Simulation summary

V3NbO10 in P1; GGA-PBEsol; volume 18.9 Å³ per atom